{"compound": "α-cristobalite SiO2(101) with 4.9 single silanols per nm²", "system": "C atom (in C8H21HfO4; bonded to 3 H and C; C-C 1.52 Å; one of 2 alike) of reacted Hf(OEt)4 (turned into C8H21HfO4 (with H from the slab, on O)), coverage 0.61 per nm²", "method": "HSE06 ΔSCF on r2SCAN+rVV10 geometries", "remark": "its lab check passed, but had no case like this; other products may be lower", "carbon 1s ionisation energy referred to the adsorbate-free surface's vacuum level after calibration against a single measured line [eV]": 289.77}
{"compound": "pristine (-111) facet of m-HfO2", "system": "C atom (bonded to O and Mo, and to O of the surface) of intact adsorbed Mo(CO)6, surface coverage 0.76 nm⁻²", "method": "PBEsol ΔSCF on r2SCAN+rVV10 geometries", "remark": "its lab check passed, but had no case like this; less sure, as electrons probably drifted into a level that the hole pulls down", "carbon 1s ionisation energy referred to the adsorbate-free surface's vacuum level after calibration against a single measured line [eV]": 292.09}
{"compound": "Ru(0001) with a quarter monolayer of atomic oxygen adsorbed at hcp hollows in a (2×2) arrangement", "system": "C atom (bonded to 3 H and N; one of 8 alike) of intact adsorbed Ti(NMe2)4, surface coverage 0.99 nm⁻²", "method": "r2SCAN ΔSCF on r2SCAN+rVV10 geometries", "remark": "its lab check passed, but had no case like this", "carbon 1s electron binding energy below the Fermi level after calibration against a single experimental peak [eV]": 285.23}
{"compound": "Si(100)-(2×1), with one Cl on each dimer atom", "system": "C atom (in C2H5; bonded to 3 H and C) of reacted GaEt3 (split into C4H10ClGa (with Cl from the slab, with no bond to the surface) and C2H5 (on Si)), coverage 0.85 per nm²", "method": "PBEsol ΔSCF on r2SCAN+rVV10 geometries", "remark": "its lab check passed, but had no case like this; other products may be lower", "carbon 1s ionisation energy referred to the adsorbate-free surface's vacuum level after calibration against a single measured line [eV]": 289.56}